DFT results

Within r2SCAN+rVV10, Sr$_{14}$Ge$_{11}$N$_6$ in Pmmn is found to have a highest plasma frequency of 3.30 eV and a ratio of the highest to the middle plasma frequency of 2.5.
Sc15Os5C19 in P2/m was studied in r2SCAN+rVV10, where its highest plasma frequency equals 2.91 eV and its ratio of the highest to the middle plasma frequency equals 2.5.
Within r2SCAN+rVV10, OsSc$_3$C$_4$ in Immm is found to have a highest plasma frequency of 5.13 eV and a ratio of the highest to the middle plasma frequency of 1.8.